1. hydroxylated α-Al2O3(0001) with a bridging OH density of 15.3 nm⁻², band of the bend of OH bonded to two Al (the highest in wavenumber of 3 such; 3 modes per cell) at the reacting site before the step O-H* + SiMe3(NMe2) → O-SiMe3* + HNMe2, 1.4 nm² cell: DFT (PBEsol) (remark: not checked against measurements; rough, from few k-points) IR band intensity per simulation cell (sum over both field directions parallel to the surface) 550 km/mol
2. hydroxylated (-111) face of monoclinic-phase HfO2 with singly coordinated OH at 2.3 nm⁻² and bridging OH at 2.3 nm⁻², band of the bend of OH bonded to two Hf (the highest in wavenumber of 5 such; one mode per cell) at the reacting site after the step O-HfCl3* + H2O → O-HfCl2(OH)* + HCl (earlier: HfCl4 binds at O-H and loses Cl as HCl), 1.3 nm² cell: DFT (PBEsol) (remark: not checked against measurements; the product may have lower forms; rough, from few k-points) IR band intensity per simulation cell (sum over both field directions parallel to the surface) 130 km/mol
3. α-cristobalite SiO2(101) with 4.9 single silanols per nm², band of the torsion of OH bonded to Si (2 modes per cell) at the reacting site before the step Hf-O-H* + HfCl4 → Hf-O-HfCl3* + HCl (earlier: HfCl4 binds at O-H and loses Cl as HCl, then H2O replaces the grafted group's Cl with OH, releasing HCl (three times)), 1.6 nm² cell: r2SCAN+rVV10 (remark: not checked against measurements) infrared intensity I⊥ (per cell, field perpendicular to the surface plane) 22 km/mol
4. H-terminated Si(100)-(2×1) (one H per dimer atom), band of the rock of CH3 bonded to Al (the highest in wavenumber of 3 such; one mode per cell) at the reacting site after the step Si-H* + AlMe3 → Si-AlMe2* + CH4, 1.2 nm² cell: rev-vdW-DF2 (remark: not checked against measurements; the product may have lower forms) infrared intensity I⊥ (per cell, field perpendicular to the surface plane) 76 km/mol
5. bixbyite In2O3(111) hydroxylated to 3.4 bridging OH groups per nm², band of the bend of OH bonded to two In (one mode per cell) at the reacting site before the step O-H* + SiMe3(NMe2) → O-SiMe3* + HNMe2, 1.8 nm² cell: DFT (PBEsol) (remark: not checked against measurements) infrared intensity I⊥ (per cell, field perpendicular to the surface plane) 0.1 km/mol
6. Si0.5Ge0.5(001)(2×1) with chemisorbed H on all spectator sites, band of the antisymmetric Si-H stretch of SiH3 bonded to Si (4 modes per cell) at the reacting site after the step Si2H6(g) → SiH3* + SiH3* (at the two atoms of one dimer (bare Si and bare Si)), 2.5 nm² cell: r2SCAN+rVV10 (remark: not checked against measurements; this method's intensities are noisy on Si and Ge, and weak ones by twofold or more; the product may have lower forms) infrared intensity I⊥ (per cell, field perpendicular to the surface plane) 15 km/mol
7. (0001)-oriented β-Si3N4 with 6.0 NH2 and 6.0 NH surface species per nm², band of the twist of NH2 bonded to two Si (mixed with the Mo-N stretch of N bonded to Mo and Si; one mode per cell) at the reacting site before the step N-MoCl4* + NH3 → N-MoCl3(NH2)* + HCl (earlier: MoCl5 binds at N-H and loses Cl as HCl; one surface proton had also moved), 1.5 nm² cell: DFT (PBEsol) (remark: not checked against measurements) infrared intensity I⊥ (per cell, field perpendicular to the surface plane) 75 km/mol
8. (3 NH2 + NH3)/GaN(0001) with one adsorbate atop every surface Ga, band of the rock of NH2 bonded to Ga (mixed with the rock of NH3 bonded to Ga; wag of NH2 bonded to Ga; the highest in wavenumber of 3 such; one mode per cell), 1.0 nm² cell: DFT (PBEsol) (remark: not checked against measurements; the slab has an unscreened polarization field) infrared intensity I⊥ (per cell, field perpendicular to the surface plane) 19 km/mol